Computed values

## CsTiVBr6 (space group No. 5)
r2SCAN+U+rVV10 results
a-axis electron effective mass: 10 m₀